PBEsol gives Bi3Sb [Pm] (+2.25% uniaxial strain along [001]) a computed bandgap of 0.00 eV. HSE06 gives the lanthanum scandium aluminum oxide LaScAl<sub>2</sub>O<sub>6</sub> [R32] a computed bandgap of 5.55 eV.